Calculated properties

Task: estimate the MS2 result for the (0001) face of hexagonal WSi<sub>2</sub> (film 11.0 angstroms in thickness).
Answer: work function 4.3 eV
In experiments on WSi2 (I4/mmm), the work function is 4.7 eV (approximate mid-value of reported values).

Task: estimate the r2SCANh result for BaTiO3 in Amm2.
Answer: computed widest gap near the Fermi level 3.399 eV and computed gap between filled and empty levels 3.399 eV
Measurements on BaTiO3 (P4mm) find a band gap of 3.3 eV.

Task: estimate the PBEsol result for RuPdSi in P-62m.
Answer: computed band gap 0.0 eV

Task: estimate the PW91 result for the (11-20) face of WC-type NbN in P-6m2 (film 8.8 angstroms in thickness) (remark: doubtful: it includes the strain energy of another functional's geometry).
Answer: surface energy 3.0 J/m2

Task: estimate the HSE06 result for the (11-20) face of lithium niobite (NbLiO<sub>2</sub>) (film 7.2 angstroms in thickness).
Answer: computed smallest direct gap 1.007 eV

Task: estimate the PBE result for CuPt-ordered GaInAs<sub>2</sub> (biaxially strained by +0.8% in the (0001) plane ({111} in cubic notation)).
Answer: lattice constant a 4.257 Å and lattice constant c 20.66 Å

Task: estimate the PBE result for InGaPAs in Pm.
Answer: computed smallest direct gap 0.455 eV

Task: estimate the LDA result for a sheet of SnBiSbTe4 in R3m (2 layers).
Answer: cleavage energy 0.3 J/m2

Q: What does PBE give for the (110) surface of Be2MnCo in Fm-3m (5.6 Å film) (remark: doubtful: it includes the strain energy of another functional's geometry)?
A: The surface energy is 2.8 J/m2.

Q: What does PBEsol give for a nanosheet of Ge<sub>4</sub>P<sub>2</sub>BrCl (remark: doubtful)?
A: The ionization energy is 5.4 eV.

Task: estimate the PBEsol result for the (010) face of Ge<sub>2</sub>STe in Cm (film 8.1 angstroms in thickness).
Answer: electron affinity 4.1 eV

Task: estimate the LDA result for a neutral Ti-on-Nb antisite in TiNbO4 in P-421m (24-atom cell) (remark: doubtful).
Answer: density of states within about 0.4 eV of the Fermi level 0.450 states/eV per atom

Q: What does PBE+D3(BJ) give for InScSe<sub>3</sub> in P3m1?
A: The bulk modulus is 37 GPa.

Task: estimate the r2SCAN+D3(BJ) result for In3GaSe4 in Pm.
Answer: computed smallest direct gap 0.704 eV

Q: What does r2SCAN give for In substituting for Cd (In<sub>Cd</sub>) in chalcopyrite CdSiAs<sub>2</sub> (1 out of 8)?
A: The lattice constant a is 5.956 Å, the lattice constant c is 10.90 Å, the mean distance from the doped site to its 4 nearest neighbours is 2.672 Å and the change in volume per atom is 0.772 %.

Q: What does PBEsol give for a neutral Cd monovacancy (V<sub>Cd</sub>) in ZnCdMg<sub>2</sub>O<sub>4</sub> in P3m1 (32-atom host supercell)?
A: The net spin moment of the cell is 2 μB and the largest spin moment on one atom is 0.395 μB.